Q: What does rVV10 give for Al4Se3S3 (Cm) (+1% uniaxial strain along [001])?
A: The calculated smallest direct gap is 1.711 eV.

Task: estimate the HISS+SOC result for Zn4SeTe3 (I-42m).
Answer: calculated smallest direct gap 2.246 eV and reciprocal of the direction-averaged inverse hole effective mass 0.230 mₑ

Q: What does r2SCAN give for Sr2NH (R3m) (with the lattice vectors of Ba2NH)?
A: The calculated smallest direct gap is 2.257 eV.

Task: estimate the MGGAC result for AuLiCuPSe4 (I-4).
Answer: calculated smallest direct gap 1.340 eV